Calculated properties

low-density non-crystalline InGaZnO4 (mass density 5.24 g/cm³), O atom (bonded to 2 In and 2 Zn; 3.93 Å from the defect) at an O vacancy holding one H (charge +1; as H on metal; the missing O was bonded to 1 In, 2 Ga and 1 Zn; nearest metals Ga at 2.0 Å, Ga at 2.0 Å, Zn at 2.1 Å, In at 2.4 Å and Zn at 3.7 Å) by DFT-r2SCAN (remark: not checked against measurements; a learned potential made the glass; the structure isn't a minimum in HSE06; without the cell's charged background, about 0.2 eV higher per unit of positive charge; with the core hole its sign may differ) -> initial-state O 1s binding-energy shift (relative to its element's mean in the defect-free film) -0.27 eV, initial-state O 1s binding-energy shift (relative to the same atom without the defect) 0.04 eV